DFT results

compound	space group	system	method	remark	result	measured
Ga4MgLa	P6/mmm	-	r2SCAN+rVV10	-	bulk modulus K 71 GPa	-
Ni2ZrSi2	I4/mmm	-	r2SCAN	-	E_f -0.84 eV per atom	-
In31FeO32	I4mm	-	HSE06	-	calculated Eg 1.55 eV	-
Al2MgLa3	P4/mmm	-	r2SCAN	-	root-mean-square band velocity at EF 3.51 10⁵ m/s; a-axis plasma frequency 2.52 eV; b-axis plasma frequency 2.52 eV; plasma frequency for light polarized along c 3.06 eV	-
orthorhombic calcium titanate	Pnma	gap: G0W0, wavelength: 589, thickness: 500	r2SCAN with independent particles and G0W0's gap, at 589 nm	-	real part of the refractive index at 589 nm (provided the direct gap exceeds the photon energy) 2.27; double refraction at 589 nm (if that is longer than the direct-gap wavelength) 0.005	-
TiNi	P-3	-	r2SCAN	the magnetic order is undecided	largest local moment 0.34 Bohr magnetons; saturation magnetic polarisation Js 0.00 T; magnitude of the spin polarization at the Fermi level 0.00 %; energy advantage of parallel spin alignment over the best alternative arrangement -3 meV per magnetic atom	-
Au3Sr2As	Fmmm	-	r2SCAN	-	V/N 25.2 Å^3/atom	-
Mg2AgIn	P4/mmm	(102) surface	r2SCAN	-	work function Φ 3.97 eV	-
Bi4Te3S3	R3m	-	rev-vdW-DF2	-	net spin moment 0.00 μ_B/atom	-
η-carbide-type Pt2Zr4O	-	-	r2SCAN	-	net spin moment 0.00 μ_B/atom	-
CdSr2O3	C2/c	-	r2SCAN	-	rigidity modulus 30 GPa; E 78 GPa	-
InZr3C	Pm-3m	(111) facet	r2SCAN	-	γ_surf 2.09 J m-2	-
Mn2DySi2	I4/mmm	-	r2SCAN	-	bulk modulus K 131 GPa	-
Ba2Sn(AsO4)2	R-3m	-	HSE06 with spin-orbit coupling	-	calculated Eg 4.52 eV	-
Al12ZnSr7O24Se2	R3m	(10-14) facet	r2SCAN	-	γ_surf 1.32 J m-2	-
Ce5Sb4As	I4/mmm	-	r2SCAN+rVV10	-	E_f -1.41 eV per atom	-
GaAg2Te3	Cc	-	r2SCAN+rVV10	-	calculated Eg 0.00 eV	-
GaCuGeTe4	I-4	(211) facet	r2SCAN	may be polar	γ_surf 0.41 J m-2	-
TaHfN3	Pnma	-	r2SCAN	-	net spin moment 0.00 μ_B/atom	-
NbCo3Li2O8	P63mc	-	HSE06	-	calculated minimum direct energy gap 3.52 eV	-
Sn15AuTe16	R3m	-	r2SCAN+rVV10	-	net spin moment 0.00 μ_B/atom	-
olivine-type Mg2SiS4	Pnma	(100) surface	r2SCAN+rVV10	-	IP 6.76 eV	-
ZrTl2O3	P21/m	(100) facet	band alignment in G0W0 (on r2SCAN's bands)	about 0.3 eV more on a face of like energy	G0W0 ionization potential 5.74 eV; depth of the G0W0 quasiparticle conduction band edge below the vacuum level 3.21 eV; G0W0 hole injection barrier from GaAs at the lowest-energy surface 0.00 eV; lower of the electron and hole barriers from GaAs (G0W0) 0.00 eV	-
Ge3P4	P-43m	(100) facet	the study of adsorption in HSE06+D4 (starting from r2SCAN's structures)	-	ΔE_ads of O (HSE06-D4) 0.51 eV; ΔE_ads of S (HSE06-D4) -0.28 eV; HSE06-D4 adsorption energy of O relative to that of S 0.784 eV	-
Mg3Rh4As	I4/mmm	(114) surface	r2SCAN	-	work function Φ 4.22 eV	-
Ni7Th2	R-3m	-	r2SCAN	-	theoretical density 11.17 g/cm^3; formation energy with respect to competing phases 0 meV per atom; atomization energy per atom 5.32 eV per atom; DOS at EF 0.75 per eV per atom	-
Al2GeTe	Pmc21	-	r2SCAN+rVV10	-	net spin moment 0.00 μ_B/atom	-
Ni3O5H4	C2/m	-	r2SCAN+U	the magnetic order is undecided	largest local moment 1.70 Bohr magnetons; saturation magnetic polarisation Js 0.00 T; energy advantage of parallel spin alignment over the best alternative arrangement -31 meV per magnetic atom	-
spinel nickel germanate	-	-	r2SCAN+U, Reuss's bound at 300 K	-	B_Reuss at room temperature at the r2SCAN+U level 200.2 GPa	bulk modulus 203 GPa
Cu2BeSnTe4	Pc	-	r2SCAN+rVV10	-	bulk modulus K 56 GPa	-
Pd5Co3	Cmmm	-	RPBE	on (221)	PZC (RPBE) -0.01 V; areal double-layer capacitance Cdl from DFT-RPBE 16.4 μF/cm²	-
TaHfGe	Pnma	-	r2SCAN+rVV10	-	net spin moment 0.00 μ_B/atom	-